Computed values

Task: estimate the DD-r2SCANH result for zinc monosulfide (R3m, #160).
Answer: computed band gap 3.90 eV
When ZnS (β (cubic)) is measured, the band gap is 3.6 eV (direct).

Task: estimate the DFT (PBEsol) result for Ba$_2$ZnWSe$_6$ (Fm$\bar{3}$m, #225).
Answer: computed band gap 0.00 eV

Task: estimate the HSE06 hybrid DFT result for Pb2Sn2Se2TeS (Cm) (+1.6% uniaxial strain along [010]).
Answer: computed band gap 0.51 eV

Task: estimate the rVV10 result for WSCl4 (P-1) (at 1.5 GPa).
Answer: computed band gap 1.54 eV

Q: What does HSE06 hybrid DFT give for Cd$_2$SeS (P$\bar{4}$m2, #115) (3 + 3 superlattice)?
A: The computed band gap is 1.71 eV.

Q: What does SCAN0 give for rubidium bisulfide (I4/m, #87)?
A: The computed band gap is 5.58 eV.

Task: estimate the HSE06 hybrid DFT result for Hf4NiZn (Cmmm) (on the lattice of Hf4PdZn).
Answer: computed band gap 0.00 eV

Task: estimate the MGGAC result for Ti$_5$In (P$\bar{6}$2m, #189) (-1% biaxial strain in the (0001) plane).
Answer: computed band gap 0.00 eV

Q: What does LDA (VWN) give for Hf3Se2 (I4/mmm)?
A: The computed band gap is 0.00 eV.

Task: estimate the TPSSh result for Na$_4$Br$_3$F (Pm$\bar{3}$m, #221).
Answer: computed band gap 5.53 eV

Q: What does HISS give for Sc$_3$In$_3$Sn$_2$GeAl$_3$ (P$\bar{1}$, #2)?
A: The computed band gap is 0.00 eV.

Task: estimate the HSE06 hybrid DFT result for SrCu$_2$O$_3$ (Cmmm, #65).
Answer: computed band gap 0.00 eV